{"formula": "CsLiCd3O4", "sg": "Cm", "xc": "DFT (PBEsol)", "lowest optical-branch frequency at the BZ center (negative for an imaginary mode) [1/cm]": 55.21}
{"formula": "MnPt2Sn4", "sg": "R-3m", "xc": "DFT (PBEsol)", "lowest optical-branch frequency at the BZ center (negative for an imaginary mode) [1/cm]": 51.69}
{"formula": "PdAl4Si", "sg": "I41/amd", "xc": "DFT (PBEsol)", "lowest optical-branch frequency at the BZ center (negative for an imaginary mode) [1/cm]": 127.8}
{"formula": "Ti4RhAg", "sg": "P4/mmm", "xc": "SevenNet-0 (machine-learned potential)", "lowest optical-branch frequency at the BZ center (negative for an imaginary mode) [1/cm]": 64.94}
{"formula": "Ac2Cu2O5", "sg": "C2/m", "xc": "DFT (PBEsol)", "lowest optical-branch frequency at the BZ center (negative for an imaginary mode) [1/cm]": 72.99}
{"formula": "Mg6Rh2Pd", "sg": "P-3m1", "xc": "PET-OMAD-S (machine-learned potential)", "lowest optical-branch frequency at the BZ center (negative for an imaginary mode) [1/cm]": 74.32}
{"formula": "MgAg2Cu", "sg": "I-4m2", "xc": "EAM (force field)", "lowest optical-branch frequency at the BZ center (negative for an imaginary mode) [1/cm]": 114.4}
{"formula": "Hg3S2Se", "sg": "Cc", "xc": "DFT (PBEsol)", "lowest optical-branch frequency at the BZ center (negative for an imaginary mode) [1/cm]": 22.89}
{"formula": "ScCoNiGe2", "sg": "I-4m2", "xc": "DFT (PBEsol)", "lowest optical-branch frequency at the BZ center (negative for an imaginary mode) [1/cm]": 128.0}
{"formula": "Zr4RhGa", "sg": "I422", "xc": "PET-OMat-S (machine-learned potential)", "lowest optical-branch frequency at the BZ center (negative for an imaginary mode) [1/cm]": 67.53}
{"formula": "Sc3FeIn3Ge2", "sg": "P-62m", "xc": "DFT (PBEsol)", "lowest optical-branch frequency at the BZ center (negative for an imaginary mode) [1/cm]": 92.69}
{"formula": "NaLi2LaP2", "sg": "P-3m1", "xc": "DFT (PBEsol)", "lowest optical-branch frequency at the BZ center (negative for an imaginary mode) [1/cm]": 115.9}
{"formula": "SrMgPd2Ga", "sg": "I-4m2", "xc": "PET-OMat-S (machine-learned potential)", "lowest optical-branch frequency at the BZ center (negative for an imaginary mode) [1/cm]": 89.74}
{"formula": "Cs2HgClBr3", "sg": "Immm", "xc": "DFT (PBEsol)", "lowest optical-branch frequency at the BZ center (negative for an imaginary mode) [1/cm]": 29.07}
{"formula": "TaNb2VN4", "sg": "P-6m2", "xc": "DFT (PBEsol)", "lowest optical-branch frequency at the BZ center (negative for an imaginary mode) [1/cm]": 136.6}
{"formula": "CaRu2Ga3", "sg": "Cmcm", "xc": "PET-OMAD-S (machine-learned potential)", "lowest optical-branch frequency at the BZ center (negative for an imaginary mode) [1/cm]": -41.30}